First-principles data

* InGa4BAs6 (P-4m2), neutral As vacancy (V_As) (next to 4 Ga), 24-atom simulation cell, with respect to the elemental phases: GGA-PBEsol formation energy 2.80 eV
* PdSn5 (Fmmm): mBEEF electronic DOS in a window of about ±0.4 eV centered on the Fermi energy 0.420 states/eV per atom
* Mo2S3Te (C2/m): rVV10 reciprocal of the direction-averaged inverse hole effective mass 1.003 mₑ, shear modulus (VRH average) 29.78 GPa, VRH-averaged elastic modulus E 74.56 GPa, isotropic Poisson ratio (VRH) 0.252
* TaNbCAs (P-3m1), Ge dopant on an As site (Ge_As), site fraction 1/8: GGA-PBEsol electronic DOS in a window of about ±0.4 eV centered on the Fermi energy 0.331 states/eV per atom
* Sn2Pt2S7Te (Cm), neutral Te-on-Sn antisite defect (Te_Sn) (next to 5 S and 1 Te), 24 atoms/cell: DFT-LDA calculated ε(lowest unoccupied) − ε(highest occupied) 0.123 eV
* Ta-Fe compound Ta5Fe (P4/mmm), (1 1 0) slab, film 9.0 angstroms in thickness: BEEF-vdW net magnetization 0.10 Bohr magnetons per atom
* Sc4O (scandium oxide) (Pm-3m), neutral O interstitial (O_i), 35-atom cell, O-rich growth conditions: MACE-MPA-0 (machine-learned potential) formation energy -6.22 eV
* TaRu3Al2 (P4/mmm): r²SCAN+SOC electronic DOS in a window of about ±0.4 eV centered on the Fermi energy 0.378 states/eV per atom